Task: estimate the PBE result for Pb$_{2}$YNbO$_{6}$ (space group No. 225) (remark: doubtful).
Answer: hole effective mass (harmonic mean over directions) 1.832 mₑ

Task: estimate the SCAN result for ordered Zr$_{0.25}$Ti$_{0.75}$O$_{2}$ (space group No. 3) (under uniaxial strain of -1.6% in the [001] direction) (remark: doubtful).
Answer: hole effective mass (harmonic mean over directions) 2.239 mₑ

In the lab, unstrained Bi2Se3 (R-3m) shows a hole mass of 0.12 m_e.
Task: estimate the PBE+D3(BJ) result for bismuth triselenide (space group No. 62) ((010) in-plane biaxial strain of -4.5%) (remark: doubtful).
Answer: hole effective mass (harmonic mean over directions) 1.577 mₑ

Q: What does PBE+D3 give for ordered Sn$_{0.5}$Si$_{0.5}$O$_{2}$ (space group No. 113) (+1.5% equibiaxial strain in (001), other strain components zero)?
A: The hole effective mass (harmonic mean over directions) is 1.680 mₑ.